Computed values

According to r²SCAN+D3(BJ)-ATM, ilmenite-type TiZnO$_3$ (+2.4% biaxial strain parallel to (0001)) has an E$_{strain}$ of 15.44 meV atom⁻¹ and a mean in-plane stress σ$_∥$ (positive = tensile) of 9.887 GPa.
According to GGA-PBEsol, OsNaCsO$_4$ (No. 82) ((100)-plane biaxial strain: -1.5%, cell clamped out of plane) has an E$_{strain}$ of 1.260 meV atom⁻¹ and a mean in-plane stress σ$_∥$ (positive = tensile) of -0.610 GPa.
At the GGA-PBEsol level, AlGaCu$_2$Se$_4$ (No. 82) (shear strain of +3.6% between the [110] and [001] directions) shows an E$_{strain}$ of 3.576 meV atom⁻¹ and a shear stress of 1.488 GPa.
At the PBEsol+D3(BJ)-ATM level, MgAgCsTe$_2$ (No. 119) ([100] axis strained uniaxially by +1.5%) shows an E$_{strain}$ of 1.027 meV atom⁻¹ and a longitudinal stress in uniaxial tension (+) or compression (−) of 0.729 GPa.
At the GFN1-xTB (tight binding) level, B$_2$PAs (No. 115) ([100] axis strained uniaxially by -1.2%) shows an E$_{strain}$ of 1.856 meV atom⁻¹ and a longitudinal stress in uniaxial tension (+) or compression (−) of -4.004 GPa.
At the GFN1-xTB (tight binding) level, ZnBe$_3$SeTe$_3$ (No. 6) ((100)-plane biaxial strain: +2%, cell clamped out of plane) shows an E$_{strain}$ of 10.05 meV atom⁻¹ and a mean in-plane stress σ$_∥$ (positive = tensile) of 3.492 GPa.
According to r2SCAN meta-GGA, CuCsS (No. 63) ([010] axis strained uniaxially by -1.2%) has an E$_{strain}$ of 0.387 meV atom⁻¹ and a longitudinal stress in uniaxial tension (+) or compression (−) of -0.304 GPa.
According to r2SCAN meta-GGA, GaIn$_3$PSb$_3$ (No. 6) (shear strain of +3% between the [001] and [010] directions) has an E$_{strain}$ of 2.380 meV atom⁻¹ and a shear stress of 0.829 GPa.
At the PET-OMAD-S (machine-learned potential) level, La$_2$Mg$_3$Ba (No. 123) ([110] axis strained uniaxially by -3%) shows an E$_{strain}$ of 1.073 meV atom⁻¹ and a longitudinal stress in uniaxial tension (+) or compression (−) of -0.438 GPa.
At the DFT-LDA level, CdI2-type SiS2 (P-3m1) (-1.5% biaxial strain in the (0001) plane) shows an E$_{strain}$ of 6.502 meV atom⁻¹ and a mean in-plane stress σ$_∥$ (positive = tensile) of -4.089 GPa.
According to AM05, AlB$_3$P$_4$ (No. 8) (+1.6% biaxial strain parallel to (010)) has an E$_{strain}$ of 7.169 meV atom⁻¹ and a mean in-plane stress σ$_∥$ (positive = tensile) of 5.106 GPa.
According to r²SCAN-L, InSb-IV (Cmcm) (+2.4% uniaxial strain along [001], other dimensions held) (remark: doubtful) has an E$_{strain}$ of 1.416 meV atom⁻¹.